Pt2KCs3H4 (P-4m2) (at the lattice parameters of KRb3Pt2H4) was studied in r2SCAN, where its mean distance to the closest neighbouring atom equals 2.141 angstrom and its average of the 4 shortest interatomic distances from the Cs site equals 2.882 angstrom. Within HSE06, Al4Ga2PNAs4 (Cm) (+4.5% shear deformation between [001] and [010]) is found to have a mean distance to the closest neighbouring atom of 2.206 angstrom, a shortest Al–X distance (X in the first shell) of 1.919 angstrom and a longest center-to-vertex distance in the Al coordination polyhedron of 2.433 angstrom. MgTlAsCl6 (P312) (on the lattice of MgTlSbCl6) was studied in HSE06, where its mean distance to the closest neighbouring atom equals 2.622 angstrom and its average of the 6 shortest interatomic distances from the As site equals 2.527 angstrom. TaZrS3Te (P3m1) (on the lattice of TaMoS3Te) was studied in rVV10, where its mean distance to the closest neighbouring atom equals 2.563 angstrom and its average of the 6 shortest interatomic distances from the Zr site equals 2.547 angstrom. AlN (ε = +2% along [0001], all other strain components zero) was studied in r2SCAN, where its mean distance to the closest neighbouring atom equals 1.896 angstrom, its shortest N–X distance (X in the first shell) equals 1.896 angstrom and its longest center-to-vertex distance in the N coordination polyhedron equals 1.920 angstrom. Au2KCs3P2 (Pm) (at the lattice parameters of Cs3KAg2P2) was studied in r2SCAN, where its mean distance to the closest neighbouring atom equals 2.998 angstrom and its average of the 2 shortest interatomic distances from the Au site equals 2.409 angstrom. InAl3P2Sb2 (R3m) (+1.5% biaxial strain in the (0001) plane, other dimensions held) was studied in HSE06, where its mean distance to the closest neighbouring atom equals 2.501 angstrom, its shortest Al–X distance (X in the first shell) equals 2.368 angstrom and its longest center-to-vertex distance in the Al coordination polyhedron equals 2.671 angstrom. Ru3W (Cmmm) (at the lattice parameters of WMo3) was studied in r2SCAN, where its mean distance to the closest neighbouring atom equals 2.716 angstrom and its average of the 8 shortest interatomic distances from the Ru site equals 2.737 angstrom. Within r2SCAN, Ca2SiF8 (C2/m) (at the lattice parameters of Sr2SiF8) is found to have a mean distance to the closest neighbouring atom of 1.904 angstrom and an average of the 8 shortest interatomic distances from the Ca site of 2.504 angstrom. Within HSE06, HfCdN2 (R-3m) (at the lattice parameters of MgHfN2) is found to have a mean distance to the closest neighbouring atom of 2.195 angstrom and an average of the 6 shortest interatomic distances from the Cd site of 2.335 angstrom. Within r2SCAN, Mg5S3SeTe (Imm2) (+6.75% shear deformation between [100] and [010]) is found to have a mean distance to the closest neighbouring atom of 2.514 angstrom, a shortest Te–X distance (X in the first shell) of 2.736 angstrom and a longest center-to-vertex distance in the Te coordination polyhedron of 2.736 angstrom. VCu2RbS4 (Ama2) (+4.5% shear deformation between [100] and [010]) was studied in HSE06, where its mean distance to the closest neighbouring atom equals 2.355 angstrom and its shortest Rb–X distance (X in the first shell) equals 3.452 angstrom. Within r2SCAN, Al2GaIn5O12 (P1) (ε_biax = +3% in the (100) plane, all other strains zero) is found to have a mean distance to the closest neighbouring atom of 1.993 angstrom, a shortest O–X distance (X in the first shell) of 1.894 angstrom and a longest center-to-vertex distance in the O coordination polyhedron of 2.449 angstrom. Within PBEsol, Gd2ScInO (P4/mmm) (remark: not the ground state) is found to have a mean distance to the closest neighbouring atom of 2.491 angstrom. Within r2SCAN, AgPt5 (Cmmm) (at the lattice parameters of Pt5Cu) is found to have a mean distance to the closest neighbouring atom of 2.731 angstrom and an average of the 12 shortest interatomic distances from the Ag site of 2.751 angstrom. Within r2SCAN, Hg2OS (Cm) (at the lattice parameters of Cd2OS) is found to have a mean distance to the closest neighbouring atom of 2.282 angstrom and an average distance from the Hg site to its first coordination shell of 2.310 angstrom.